Calculations on p-type conduction in GaPt<sub>2</sub>Hf<sub>2</sub>Sb in I-42d with r2SCAN + SOC (remark: The undoped crystal's own electrons and holes change the coefficient by 10 μV/K or more up to 10¹⁸ per cm³ at 900 K, and the second set's often at heavier doping and lower temperature too. Those values hang on the gap, and on giving electrons and holes the same relaxation time. HSE06 gives these bands a gap of 1.20 eV) yield a maximum PF/τ at 300 K of 8.2 ×10¹⁰ W/(m K² s), a maximum PF/τ at 600 K of 21 ×10¹⁰ W/(m K² s) and a maximum PF/τ at 900 K of 31 ×10¹⁰ W/(m K² s).